According to r²SCAN+U, Mn4Y2Ba2O11 [Cmmm] has a maximum magnetic moment on an individual atom of 3.25 μ_B, a saturation magnetic polarisation Js of 0.00 T and a ferromagnetic stabilization energy relative to the lowest competing magnetic order of -15 meV per magnetic atom.
According to DFT (PBE), LaB6 [Pm-3m] has a crystal density of 4.72 g/cm³, an E_hull (compound itself excluded from the hull) of -157 meV per atom, a cohesive energy of 6.52 eV/atom and a DOS at the Fermi level of 0.12 per eV per atom. As measured, it has a density of 4.76 g/cm³ (cubic, 298 K) and a cohesive energy of 6.249 eV per atom (atomisation enthalpy at 298 K, laser-induced fluorescence).